Task: estimate the GGA-PBEsol result for a 2D form of tungsten selenide (WSe2) (remark: doubtful).
Answer: electron band mass 0.57 m₀

Q: What does mBJ+SOC give for SnSi3C4 (P-43m) (+1% biaxial strain in the (111) plane)?
A: The electron band mass is 0.46 m₀.

Q: What does PW91 give for aluminum nitride (AlN) (under biaxial strain of +0.5% in the (10-10) plane)?
A: The electron band mass is 0.29 m₀.

Task: estimate the SCAN result for GeSiO4 (P321, No. 150) (at a pressure of 3 GPa).
Answer: electron band mass 0.55 m₀

Q: What does PBE+SOC give for Al3SbAs2 (P3m1, No. 156)?
A: The electron band mass is 0.10 m₀.

Q: What does GGA-PBEsol give for zirconium carbide (ZrC) (P63mc, No. 186)?
A: The electron band mass is 0.35 m₀.

Task: estimate the RPBE result for GaNbC2 (P63mc).
Answer: electron band mass 0.34 m₀

Q: What does GGA-PBE give for a 2D form of scandium iron chloride (ScFeCl6) (+2% in-plane biaxial strain) (remark: doubtful)?
A: The electron band mass is 4.97 m₀.

Task: estimate the GGA-PBEsol result for copper aluminum titanium oxide (CuAlTi2O6) (R3, No. 146) (under biaxial strain of -0.75% in the (0001) plane) (remark: doubtful).
Answer: electron band mass 2.89 m₀

Task: estimate the LDA result for Sc2Ge2Te5 (P-3m1, No. 164).
Answer: electron band mass 0.44 m₀

Task: estimate the r²SCAN+D3(BJ) result for gallium aluminum phosphide (GaAlP2) (P3m1, No. 156).
Answer: electron band mass 0.35 m₀

Q: What does GGA-PBE give for paraelectric LiNbO3 (at a pressure of 16 GPa)?
A: The electron band mass is 0.61 m₀.

Task: estimate the r²SCAN+D3(BJ) result for HfZrSi2O8 (C2/m, No. 12) (remark: doubtful).
Answer: electron band mass 1.24 m₀

Task: estimate the GGA-PBE result for Li3PS2Se2 (Fmm2, No. 42) ([001] axis strained uniaxially by -4.5%).
Answer: electron band mass 0.60 m₀

Task: estimate the GGA-PBEsol result for In2GeSiO7 (Cm, No. 8) (+1.5% axial strain along [100] at fixed cross-section).
Answer: electron band mass 0.29 m₀

Q: What does GGA-PBE give for Ba2ZrTiO6 (P4/mmm) (-0.5% biaxial strain in the (110) plane)?
A: The electron band mass is 0.64 m₀.